Calculated properties

| formula | case | functional | remark | result |
|---|---|---|---|---|
| a-SiCN:H (39 at.% H, Si36N22C28H54) | reaction Si-N + H2S → Si-SH + H-N of one molecule with one Si-N bond, at one 1.77 Å bond picked for a low transition state, with the attacked Si bonded to 2 N and 2 C, and the leaving N to 1 H and 2 Si at angles of 116° and 118° to the bond | r²SCAN+rVV10 | the glass is a bond-switching model; the highest of 2 saddles; the attacked bond doesn't fully break; a higher saddle may lie on the way | ΔZPE‡ relative to the separated gas molecule and glass host 0.13 eV |
| amorphous phase of ZrSiO4 | reaction Zr-O + H2O → Zr-OH + H-O of one molecule with one Zr-O bond, at one 2.02 Å bond picked for a low product, with the attacked Zr bonded to 6 O, and the leaving O to 3 Zr at angles of 92° and 159° to the bond | r²SCAN+rVV10 | a learned potential made the glass; other bonds change too; rough, as the saddle's unstable mode wasn't resolved; the attacked bond doesn't fully break; a higher saddle may lie on the way | ΔZPE‡ relative to the separated gas molecule and glass host 0.11 eV |
| amorphous SiBCN with 8% H (modelled as Si28B24N54C8H10) | reaction B-N + H2 → B-H + H-N of one molecule with one B-N bond, at one 1.44 Å bond picked for a low product, with the attacked B bonded to 2 N and 1 C, and the leaving N to 1 H and 2 B at angles of 104° and 114° to the bond | r²SCAN+rVV10 | the glass is a bond-switching model; this glass's gap and easiest reactions may be those of defects; a higher saddle may lie on the way | ΔZPE‡ relative to the separated gas molecule and glass host 0.18 eV |
| amorphous phase of AlN | reaction Al-N + H2 → Al-H + H-N of one molecule with one Al-N bond, at one 1.9 Å bond picked as typical, with the attacked Al bonded to 4 N, and the leaving N to 4 Al at angles of 112°, 116° and 121° to the bond | r²SCAN+rVV10 | a learned potential made the glass; the attacked bond doesn't fully break | ΔZPE‡ relative to the separated gas molecule and glass host 0.12 eV |
| TiN(111) surface with 1 ML of F at the lattice positions of the next N layer | reaction F* + aniline → NHPh* + HF, 0.93 nm² cell | r²SCAN+rVV10 | - | zero-point energy difference between the transition state and the separated reactants -0.02 eV |
| amorphous phase of Ta2O5 | reaction Ta-O + NH3 → Ta-NH2 + H-O of one molecule with one Ta-O bond, at one 2.07 Å bond picked as typical, with the attacked Ta bonded to 6 O, and the leaving O to 3 Ta at angles of 106° and 106° to the bond | r²SCAN+rVV10 | a learned potential made the glass; other bonds change too; rough, as the saddle's unstable mode wasn't resolved; the attacked bond doesn't fully break; a higher saddle may lie on the way | ΔZPE‡ relative to the separated gas molecule and glass host 0.05 eV |
| amorphous phase of Al2SiO5 | reaction Si-O + HF → Si-F + H-O of one molecule with one Si-O bond, at one 1.58 Å bond picked for a low transition state, with the attacked Si bonded to 4 O, and the leaving O to 1 Si and 1 Al at an angle of 142° to the bond | r²SCAN+rVV10 | a learned potential made the glass; other bonds change too; the highest of 4 saddles; the H passes by way of another atom; the attacked bond doesn't fully break | ΔZPE‡ relative to the separated gas molecule and glass host 0.10 eV |
| hydrogenated amorphous silicon nitride (SiN:H) with 20% H (modelled as Si44N62H26) | reaction Si-H + H2 → Si-H + H2 of one molecule with one Si-H bond, at one 1.45 Å bond picked as typical, with the attacked Si bonded to 1 H and 3 N, and the leaving H to 1 Si | r²SCAN+rVV10 | the glass is a bond-switching model; a higher saddle may lie on the way | ΔZPE‡ relative to the separated gas molecule and glass host 0.16 eV |
| amorphous Al2O3 | reaction Al-O + H2S → Al-SH + H-O of one molecule with one Al-O bond, at one 1.77 Å bond picked for a low transition state, with the attacked Al bonded to 4 O, and the leaving O to 3 Al at angles of 91° and 138° to the bond | r²SCAN+rVV10 | a learned potential made the glass; other bonds change too; the attacked bond doesn't fully break | ΔZPE‡ relative to the separated gas molecule and glass host 0.03 eV; change in zero-point energy on reaction (from the free molecule and the empty glass) 0.17 eV |
| SiO2 (amorphous, Si:OH = 6:1, model formula Si36O75H6) | reaction Si-OH + H2 → Si-H + H2O of one molecule with one Si-OH bond, at one 1.6 Å bond picked for a low product, with the attacked Si bonded to 4 O, and the leaving O to 1 H and 1 Si at an angle of 118° to the bond | r²SCAN+rVV10 | the glass is a bond-switching model; the highest of 2 saddles | ΔZPE‡ relative to the separated gas molecule and glass host 0.14 eV |
| H12Si108 model of a-Si:H with 10% H | reaction Si-Si + H2 → Si-H + H-Si of one molecule with one Si-Si bond, at one 2.37 Å bond picked for a low transition state, with the attacked Si bonded to 4 Si, and the leaving Si to 4 Si at angles of 84°, 121° and 131° to the bond | r²SCAN+rVV10 | a learned potential made the glass; other bonds change too; some cells of the glass have a lower form; the highest of 2 saddles; a higher saddle may lie on the way | ΔZPE‡ relative to the separated gas molecule and glass host 0.04 eV |
| amorphous phase of HfSiO4 | reaction Hf-O + NH3 → Hf-NH2 + H-O of one molecule with one Hf-O bond, at one 2.07 Å bond picked as typical, with the attacked Hf bonded to 6 O, and the leaving O to 1 Si and 2 Hf at angles of 100° and 141° to the bond | r²SCAN+rVV10 | a learned potential made the glass; the attacked bond doesn't fully break | ΔZPE‡ relative to the separated gas molecule and glass host 0.03 eV |
| amorphous phase of InGaZnO4 | reaction Zn-O + H2O → Zn-OH + H-O of one molecule with one Zn-O bond, at one 1.97 Å bond picked for a low transition state, with the attacked Zn bonded to 4 O, and the leaving O to 2 Zn and 2 In at angles of 84°, 113° and 166° to the bond | r²SCAN+rVV10 | a learned potential made the glass; other bonds change too; the attacked bond doesn't fully break | ΔZPE‡ relative to the separated gas molecule and glass host 0.03 eV; change in zero-point energy on reaction (from the free molecule and the empty glass) 0.13 eV |
| amorphous SiO2 with 1.4 free OH per nm² | etch step (*O)3Si(OH) + HF(g) → (*O)2SiF(OH) + *OH (HF breaking the Si-O back bond), at the Si that starts bonded to O at 1.62, O at 1.64, O at 1.64 and O at 1.66 Å, whose 1.64 Å bond breaks, 1.45 nm² cell | r²SCAN+rVV10 | one patch of a glass that a learned potential made; one site of one small amorphous model; the surface is metastable, as it has a lower form | ΔE_ZPE of the transition state vs. separated reactants 0.01 eV; change in zero-point energy from the separated reactants to the product 0.13 eV |
| amorphous Si28B6P4O75 (BPSG, 3 B : 2 P : 14 Si) | reaction P=O + H2O → P(OH)-OH of one molecule with one P=O bond, at one 1.46 Å bond picked for a low product, with the attacked P bonded to 4 O, and the double bond's O to 1 P | r²SCAN+rVV10 | the glass is a bond-switching model | ΔZPE‡ relative to the separated gas molecule and glass host 0.03 eV |
| porous organosilicate glass (SiCOH) with two methyl groups to three Si (modelled as Si27C18O45H54) | reaction Si-CH3 + H2 → Si-H + CH4 of one molecule with one Si-CH3 bond, at one 1.84 Å bond picked as typical, with the attacked Si bonded to 3 O and 1 C, and the leaving C to 3 H and 1 Si at angles of 111°, 111° and 112° to the bond | r²SCAN+rVV10 | the glass is a bond-switching model; other bonds change too | ΔZPE‡ relative to the separated gas molecule and glass host 0.13 eV |